crystal, symmetry, case, theory, remark, result
TaAlCoCu3, "R3m, #160", -, EAM (force field), doubtful: the cell and its end members may not have kept one structure, energy of mixing from TaAlCo4 and TaAlCu4 in the F-43m structure 6.645 meV/atom
ScZr3S, "Pm-3m, #221", -, SCAN, -, density of states within about 0.4 eV of the Fermi level 0.857 states/eV per atom
SnTe3, P4/nmm, "(110) surface, 9.3 Å film", PBEsol, -, surface energy 0.2 J/m²
Cs4Sb2O5, "Cm, #8", "neutral vacant Cs site (VCs) (site 4 of 4), supercell of 44 atoms", AM05, -, theoretical widest gap near the Fermi level 3.057 eV; theoretical gap between filled and empty levels 0.000 eV
Hf2PtSe4Te2, "Cm, #8", -, PET-OMat-S+D3(BJ) (machine-learned potential), -, energy of formation -0.8 eV per atom
Pb3Sn2SeTe4, "I4/mmm, #139", -, PBEsol, without LO-TO splitting, top optical phonon 114 cm⁻¹
MgYAu2Zn2(11-20) slab, "P-3m1, #164", 6.7 Å thick film, r2SCAN, -, theoretical band gap 0.0 eV
Ti2AgAl3, "P3m1, #156", "neutral Al-on-Ag antisite (AlAg), supercell of 24 atoms", LAK, -, density of states within about 0.4 eV of the Fermi level 0.583 states/eV per atom
CoPdSi4, R-3m, "neutral Pd vacancy, 24-atom cell", OFR2, -, density of states within about 0.4 eV of the Fermi level 0.286 states/eV per atom
CuAgZnSiS4, "Pc, #7", -, PET-OMat-S+D3(BJ) (machine-learned potential), -, shear modulus (Hill average) 26.22 GPa; Young's modulus (Hill average) 70.75 GPa; highest zone-centre vibration of the computed cell 519.7 cm⁻¹; energy of mixing from Cu2ZnSiS4 and Ag2ZnSiS4 in the Pmn21 structure 7.773 meV/atom; Poisson's ratio (Hill average) 0.349; longitudinal speed of sound in a polycrystal 5.125 km/s
MgZn4S4Te, "R3m, #160", -, OFR2, -, mean electron mass 0.17 electron masses
MgVRu2, "P4/mmm, #123", -, PET-MAD-S 1.6 (machine-learned potential), -, energy of formation -0.3 eV per atom
VCl2I, "Cmcm, #63", -, optPBE-vdW, -, energy of formation -1.3 eV per atom
Zn3CdS4, "Pm, #6", -, HSE06, -, mean distance from Cd to its 4 nearest neighbours 2.510 Å; mean distance from Zn to its 4 nearest neighbours 2.365 Å
NaIrS2, "P-3m1, #164", -, HISS, -, theoretical smallest direct gap 3.079 eV
NbSn2S6, "C2/m, #12", "two-dimensional (2D) nanosheet, 2 layers thick", r2SCAN+D3(BJ), -, mean distance to the nearest neighbour 2.502 Å; height between the outermost atoms 9.014 Å; mean spacing of the layers 5.860 Å
FrLuS2, -, "film with its surfaces parallel to the (11-20) planes, roughly 8 angstroms thick, using the ordered phase's crystallographic axes, outermost francium atoms replaced by potassium", HISS, -, theoretical band gap 3.6 eV
HfCrP, P-62m, -, r2SCAN, -, density of states within about 0.2 eV of the Fermi level 0.564 states/eV per atom
CoSn4, "I41/acd, #142", -, r2SCAN, -, volume 23 Å³ per atom
TeBiCl, "Cmc21, #36", -, r2SCAN+D3(BJ), -, volume 33 Å³ per atom
CaH12O6Cl2, P321, -, LC-ωPBE, -, theoretical widest gap near the Fermi level 12.19 eV; theoretical gap between filled and empty levels 12.19 eV
Cu2Al3, "P-3m1, #164", "substitutional Ni impurity at the Cu site (NiCu), 1-in-12 replacement", HSE06, -, substitution energy -1.6 eV
CeGaO3, "R-3c, #167", -, PBEsol, -, volume 12 Å³ per atom
Ti2CuH2(100) slab, "I4/mmm, #139", 9.3 Å thick film, r2SCAN, -, surface energy 1.9 J/m²